Calculated properties

Q: What does HSE06 on r2SCAN geometries give for a Zn atom (bonded to 4 O at 1.92 to 2.12 Å) in amorphous phase of InGaZnO4 (270 K/ps quench) (pristine, quenched model 5) (remark: such values missed their lab check; a learned potential made the glass)?
A: The ⁶⁷Zn NMR quadrupolar coupling parameter C_Q is 25.3 MHz.

Q: What does r²SCAN give for a Zn atom (bonded to 4 O; 2.79 Å from the defect) at an O vacancy holding one H (charge -1; as H on metal; the missing O was bonded to 1 In and 3 Zn; nearest metals Zn at 1.5 Å, Zn at 2.0 Å, Zn at 2.1 Å, In at 2.1 Å and In at 3.5 Å) in a-InZnO (In:Zn = 1:3) (remark: such values missed their lab check; a learned potential made the glass; it may ionize in a larger cell; metals trap two of the electrons, and in HSE06 such forms are almost never as stable as charge +1)?
A: The ⁶⁷Zn NMR quadrupolar coupling parameter C_Q is 30.4 MHz and the η (EFG) is 0.41.